otherwise hydrogen-terminated Si(110) surface, reaction Ga(CH3)2* + H* → GaCH3* + CH4(g) (elimination from an adsorbed fragment; the group's CH3 leaves with the other site's H, and its Ga atom bonds to that site) at two bonded surface atoms (Si-Ga(CH3)2 and Si-H), A_cell = 1.25 nm² | HSE06-D3(BJ)//r2SCAN+rVV10 (remark: not checked against measurements) | reaction energy (to the separated products) 1.05 eV | reaction energy (to the adsorbed products, before desorption) 0.90 eV | desorption energy of the gaseous product 0.15 eV
dissociation of adsorbed SiHCl₃ into adsorbed SiCl₃ and H on the N-covered, Si-terminated Mo₃Si(110) surface (11.8 N nm⁻²), slab cell with a surface area of 1.35 nm² | r2SCAN+rVV10//rev-vdW-DF2 (remark: not checked against measurements; the surface itself rearranges; the layer rearranges into a lower form than its reference; the layer rearranges into a higher form than its reference, and a lower one may exist; the layer has a lower arrangement that the search missed; may include a further rebuilding of the surface) | reaction energy (each species adsorbed separately) -1.49 eV